r²SCAN predicts that a (110)-oriented surface of W$_{2}$MoSi$_{6}$ (space group I4/mmm) (4.5 Å film) has a density of states within about 0.2 eV of the Fermi level of 0.600 states/eV per atom.
PBE gives a (010)-oriented surface of ordered Mg$_{0.25}$Cd$_{0.25}$Zn$_{0.5}$O (space group Amm2) (4.0 Å film) a work function of 5.6 eV.